Crystal & Symmetry & System & Theory & Remark & ΔE$_{sub}$ [eV] \\
\hline
AgCuHgSiS$_{4}$ & I$\bar{4}$ & Se$_{\mathrm{S}}$, 1/16 substitution & PBEsol & - & 0.34 \\
LaYCo$_{4}$ & Pmmm & Ni$_{\mathrm{Co}}$ (site 2 of 2), 1/16 substitution & PBEsol & - & -0.25 \\
SrRu$_{2}$O$_{6}$ & P$\bar{3}$1m & P$_{\mathrm{O}}$, 1/18 substitution & HSE06 & doubtful: it includes the strain energy of another functional's geometry & 1.21 \\
Mg$_{2}$Cd$_{4}$Se$_{5}$Te & P3m1 & Zn$_{\mathrm{Mg}}$ (next to 3 Se and 1 Te), 1/8 substitution & HSE06 & doubtful: it includes the strain energy of another functional's geometry & 1.23 \\
Sn3Ge7Si6 & Cm & Ga substituting for Ge (site 2 of 7), 1 in 14 & HSE06 & doubtful & 0.21 \\
inverse perovskite Ba$_{3}$PbO & - & Sb$_{\mathrm{Pb}}$, 1/7 substitution & r2SCAN & - & -0.87 \\
TiCoNiZn & I$\bar{4}$m2 & Cu$_{\mathrm{Co}}$, 1/8 substitution & HSE06 & - & 0.16 \\
Hf3Zr2C3N2 & Cm & P substituting for C (site 3 of 3), 1 in 9 & HSE06 & - & 1.05 \\
AgAlSSe & I2$_{1}$2$_{1}$2$_{1}$ & Ga$_{\mathrm{Al}}$, 1/8 substitution & r2SCAN & - & 0.97 \\
BaH$_{2}$At & Cm & Br$_{\mathrm{At}}$ (22-fold site), 1/8 substitution & PBEsol & - & -0.79 \\
Sc$_{2}$Rh$_{5}$B$_{2}$Ge & P4/mbm & Zr$_{\mathrm{Sc}}$, 1/8 substitution & HSE06 & - & 0.47 \\
V$_{3}$Pd$_{2}$ & I4/mmm & Ti$_{\mathrm{V}}$ (13-fold site), 1/15 substitution & PBEsol & - & -0.43 \\